Ag7Cu [P4/mmm], (110) surface, 6.1 Å film by EAM (force field) -> surface energy 0.96 J/m²
monoclinic Zr2PdSe6 [C2/m], (100) face, 9.9 Å thin film by GGA-PBEsol -> surface energy 0.60 J/m²
tetragonal Pd3Se [I-4], (110) face, 14.3 Å thin film by HSE (remark: doubtful: it includes the strain energy of another functional's geometry) -> surface energy 1.10 J/m²
rhombohedral W6Ag [R-3], (10-11) face, 7.8 Å thin film by vdW-DF-cx (remark: doubtful: it includes the strain energy of another functional's geometry) -> surface energy 3.61 J/m²
tetragonal V5Cr3 [P4/mmm], (110) face, 6.1 Å thin film by HSE12s (remark: doubtful: it includes the strain energy of another functional's geometry) -> surface energy 3.19 J/m²
monoclinic vanadyl molybdate [Cm], (010) face, 7.4 Å thin film by r²SCAN -> surface energy 0.77 J/m²
PbO2 [Pnma], (100) surface, 4.1 Å film by PBEsol+D3(BJ) (remark: doubtful: it includes the strain energy of another functional's geometry) -> surface energy 0.86 J/m²
La2AuGe [Fm-3m], (110) surface, 5.3 Å film by GGA-PBEsol -> surface energy 0.83 J/m²